DFT results

In0.1875Al0.8125As0.375P0.625/In0.125Ga0.875As on In0.125Ga0.875As(001) / HSE06+SOC / electron barrier from In0.1875Al0.8125As0.375P0.625 into In0.125Ga0.875As: -0.184 eV / hole barrier from In0.1875Al0.8125As0.375P0.625 into In0.125Ga0.875As: -0.660 eV / computed band gap of In0.1875Al0.8125As0.375P0.625: 1.896 eV / computed band gap of In0.125Ga0.875As: 1.051 eV
Fm-3m Mg2Si(111) on F-43m ZnSe(110) / r2SCAN+rVV10 with HSE06 band edges / hole barrier from Mg2Si into ZnSe: 1.01 eV / electron barrier from ZnSe into Mg2Si: -0.79 eV
CoSi on Si(110), with segregated Zr / r2SCAN with HSE06 band edges (remark: this method failed its lab check) / barrier height Φ_Bn: 0.41 eV / barrier height Φ_Bp: 0.71 eV
ZnSiN2(010)/RhF3(01-12) / r2SCAN+rVV10 with HSE06 band edges / hole barrier from ZnSiN2 into RhF3: 1.00 eV / electron barrier from RhF3 into ZnSiN2: 2.67 eV